DFT-r2SCAN run on Mn substituting for Al at the coincidence interface of NiAl(110) with Ta-terminated WC-type TaN(0001), substituting for Al 3.3 Å from the interface plane, one solute atom per 1.51 nm², matched at 13:20 surface cells, rotated by 16.1°, TaN strained by 1.5% and -0.6% (remark: not checked against measurements; an idealized interface, with no sites tried inside the TaN) finished: solute binding energy relative to a substitutional site in bulk NiAl, negative if bound = -0.10 eV
RPBE run on Σ3 (111)[11̄0] symmetric tilt CSL boundary in CsCl-type NiAl with Al substituted by Ag, area per solute atom of 0.57 nm² (remark: not checked against measurements) finished: min E_seg vs. substitutional solute in bulk NiAl (E_seg < 0: segregation favored) = -0.35 eV